Calculated properties

Q: What does PBEsol ΔSCF on r2SCAN+rVV10 geometries give for a C atom (bonded to 2 H and O, and to 2 Ru of the surface) of intact adsorbed HCHO on clean RuAl(110) (adsorption density 1.00 nm⁻²) (remark: not checked against measurements)?
A: The shift in C 1s binding energy from that of C bonded to 2 H and O in HCHO vapor, after adding the surface's pre-adsorption work function is -4.11 eV.